Computed values

atomic P on the Mo/Si-terminated tetragonal MoSi2(110) surface, 1.9 P atoms/nm², most stable site | RPBE on rescaled rev-vdW-DF2 geometries (remark: the same calculation in rev-vdW-DF2 missed its lab check on pure metals) | E_ad of P with μ_P = E(PH3) − (3/2) E(H2) (gas-phase molecules, negative if exothermic): -1.35 eV